r2SCAN+rVV10 gives the etch step Cl2(g) → Cl (held as an anion, near the surface but with no covalent bond to it) + Cl (on the site's own Si and its neighbour Si), with the surface's Si-Si (the named bond) parted (the first reaction of Cl2 near the Si-Si dimer bond of (*Si)2(*SiCl)SiCl; biaxially strained by -2%) on Si(100)-(2×1):Cl with one Cl per dimer atom (1.14 nm² surface cell) (remark: so low a frequency is only rough) a lower limit of the transition-state imaginary vibrational frequency of 89 cm⁻¹.